DFT results

Formula  Case  Theory  Remark  Result
pristine TiN(100)  Zn atom (bonded to Ti of the surface) of the adsorbed product of the step ZnEt* → Zn* + Et* (earlier: ZnEt2 dissociates at its bond to Et), θ = 0.86 nm⁻²  PBEsol ΔSCF on r2SCAN+rVV10 geometries  not checked against measurements; the product may have lower forms  work-function-corrected Zn 2p3/2 core-level shift relative to Zn bonded to 2 C in gaseous ZnEt2 (adsorbate-free surface Φ added) -3.12 eV
hydroxyl-terminated wurtzite ZnO(0001) with bridging OH at a surface density of 5.6 nm⁻²  surface Zn atom (bonded to 3 O, and to Cl of the adsorbate; 1.3 Å below the adsorbate-free surface's top heavy atom; one of 2 alike) beside reacted TaCl5 (split into Cl4Ta (on O and Zn) and Cl (on Zn)), θ = 0.92 nm⁻²  PBEsol ΔSCF on r2SCAN+rVV10 geometries  its lab check passed, but had no case like this; the slab has an unscreened polarization field; the slab's own field lowers the top's lines by roughly 0.2 eV against the substrate's; its calibration, in a metal, may not carry over; other products may be lower  BE(Zn 2p3/2) relative to E<sub>vac</sub> of the surface prior to adsorption (single-line experimental calibration) 1024.31 eV